According to PBE+D3(BJ), WSSe (Cm) has a lattice constant a of 12.67 Å, a lattice constant b of 3.221 Å, a lattice constant c of 5.573 Å, a density of 8.722 g/cm³, a mean distance to the nearest neighbour of 2.448 Å and a β of the conventional cell of 99.17 °.
At the r²SCAN+rVV10 level, a sheet of CdCl2 (two layers, parallel, Cl over Cd) shows an ionization energy of 8.4 eV.
At the r2SCAN meta-GGA level, ordered Sn0.5Ge0.5O2 (P-421m, no. 113) shows a lattice constant a of 4.588 Å, a lattice constant c of 6.100 Å, a density of 6.604 g/cm³, a mean distance to the nearest neighbour of 1.923 Å and a mean distance from Ge to its 6 nearest neighbours of 1.915 Å.
At the DFT (PBEsol) level, PdNiCo6 (Pmm2, no. 25) (1 + 1 superlattice) shows a calculated band gap of 0.0 eV.
At the DFT-LDA level, SnZnO2 (P4mm, no. 99) (1 + 1 superlattice) (remark: doubtful) shows a mean electron mass of 0.34 m_e.
According to rev-vdW-DF2, a nanosheet of CdSiSeTe2 (remark: doubtful) has a density of states within about 0.2 eV of the Fermi level of 0.375 states/eV per atom.
At the DFT (PBEsol) level, hexagonal gadolinia shows a calculated band gap of 2.9 eV. When Gd2O3 (Ia-3) is measured, the band gap is 5.3 eV (approximate).
At the DFT (PBEsol) level, Ag2TaNbO6 (R-3) (1 + 1 superlattice) shows an energy of formation of -2.0 eV/atom.